First-principles data

LAK on r2SCAN geometries run on InGaZnO4 (amorphous, quench rate = 3 K/ps), Ga atom (bonded to 5 O; 3.63 Å from the defect) at an O vacancy (charge 0; the missing O was bonded to 2 Ga and 1 Zn; nearest metals Zn at 1.4 Å, Ga at 1.6 Å, Ga at 2.6 Å, Ga at 3.2 Å and Zn at 3.5 Å) (remark: such values missed their lab check; a learned potential made the glass) finished: ⁷¹Ga quadrupolar coupling constant C_Q = -12.6 MHz